Computed values

* Ti2NbVO8 in Immm, No. 71, (010) biaxial strain, ε = -2.4%: PBEsol longest distance from Ti to its first shell of neighbours 1.959 Å, strain normal to the (010) plane 0.871 %
* TiSiC2 in P3m1, No. 156: PBEsol formation energy -0.13 eV/atom